Calculations on Nb on Hf's site next to Y on Hf's site in monoclinic HfO2 in P21/c (charge -1, spin 1/2, about C1 symmetry) with r2SCAN on HSE06 geometries yield a N↑ − N↓ summed over all Hf atoms of 0.06 electrons, a N↑ − N↓ summed over all Nb atoms of 0.74 electrons, a N↑ − N↓ summed over all O atoms of 0.20 electrons and a N↑ − N↓ summed over all Y atoms of 0.00 electrons.